According to LDA, monoclinic (P21/c) ZrO2 with Al on 6.25% and Si on 3.12% of cation sites and compensating vacancies on 1.56% of O sites (zero pressure, one Zr29Al2SiO63 SQS) (remark: not checked against measurements; the polar phase is strongly distorted; the monoclinic phase is strongly distorted) has an energy difference from the polar Pca2_1 phase, E − E(Pca2_1) of -14.5 meV per formula unit.
At the r2SCAN level, an O atom (of a hydroxyl; neighbours Zn at 1.91 Å (which has 4 O), Zn at 1.96 Å (4 O); H at 0.984 Å; 0.98 Å from the defect) at interstitial H (charge +1; as a hydroxyl; nearest metals Zn at 2.3 Å, Zn at 2.4 Å, Ga at 2.5 Å, Zn at 2.8 Å and Zn at 3.0 Å) in amorphous Ga-Zn oxide (Ga:Zn = 1:2) (remark: such values missed their lab check; a learned potential made the glass) shows a ¹⁷O NMR quadrupolar coupling parameter C_Q of 6.89 MHz and a ηQ of 0.35.
At the HSE06 level, an O vacancy with added F near the interface of HfO2 on Si(001) (6.5 Å into the amorphous HfO2 from interface 1, the upper (001) face of Si against HfO2) (remark: one site in one model; a lower structure may be missing; not checked against measurements) shows a binding energy relative to an isolated F atom with the Fermi level at the Si valence band maximum (positive = bound) of 5.73 eV and a F detachment energy to a free atom (electron chemical potential at Si midgap, positive if bound) of 6.29 eV.
According to r2SCAN molecular dynamics, the recoil ejection of Ga from the surface of (110) face of GaP with no adsorbed species (Ga bonded to 3 P atoms of the slab and 0.60 Å lower than the highest atom, initial velocity along the outward normal, 1.25 nm² supercell, T = 0 K) (remark: not checked against measurements) has an est. post-escape outward K.E. of Ga (recoil energy 7.103 eV) of 0.21 eV, an est. post-escape outward K.E. of Ga (recoil energy 7.494 eV) of 0.54 eV and an est. post-escape outward K.E. of Ga (recoil energy 9.182 eV) of 2.19 eV.